DFT results

formula	space group	system	theory	remark	result
Ni3N	P6322, No. 182	-	r²SCAN + Boltzmann transport with electron-phonon scattering	this method missed its lab check on Hall coefficients for a constant mean free path; so anisotropic that a polycrystal's value can lie far from the mean	ordinary Hall effect (OHE) coefficient in a weak a-axis magnetic field at 295 K (negative for electrons) 0.665 ×10⁻¹⁰ m³/C; R_H (ordinary, B → 0, B ∥ c, T = 295 K, negative if electron-like) 5.53 ×10⁻¹⁰ m³/C; orientationally averaged weak-field ordinary Hall coefficient at 295 K 2.29 ×10⁻¹⁰ m³/C; phonon-limited Hall mobility at 295 K from direction-averaged transport coefficients 8.1 cm2/V·s
PtTe	R-3m, No. 166	crystal structure from r2SCAN	LAK	without dispersion, so weakly bound layers or chains may lie too far apart	average carrier speed at the Fermi level 8.65 ×10⁵ m/s
Pca2_1 Hf0.5Zr0.5O2 (001) slab in vacuum (6 cation layers)	-	polar axis c, Hf and Zr in alternate planes, 1×2 cell, with 2 × (OH⁻ added on the positive face and H⁺ added on the negative face), doped with 1 Ge for Hf per 53 Å² cell, dopants in the middle layers	PBEsol on r²SCAN+rVV10 geometries	not checked against measurements	ΔE_sol(Ge) (rutile GeO2 in, monoclinic HfO2 out) 0.649 eV per Ge
pristine Co(0001)	-	reaction Ru(EtCp)(NC4H4) → C11H12NRu* + H* (by C-H scission; Ru(EtCp)(NC4H4) = (ethylcyclopentadienyl)(pyrrolyl)ruthenium), 10 Pa gas pressure, 0.84 nm² cell	transition-state theory on rev-vdW-DF2//r²SCAN+rVV10	this method missed its lab check on sticking probabilities; a higher saddle may lie on the way; assumes that the H is carried off; crowded by its periodic images; the adsorbed molecule has a nearly broken bond; with estimated vibrations	log₁₀ of the net reaction rate per surface site (s⁻¹) at 150 °C, side reactions ignored -1.8; log₁₀ of the net reaction rate per surface site (s⁻¹) at 250 °C, side reactions ignored 1.2; log₁₀ of the net reaction rate per surface site (s⁻¹) at 350 °C, side reactions ignored 3.2; log₁₀ of the net reaction rate per surface site (s⁻¹) at 450 °C, side reactions ignored 4.0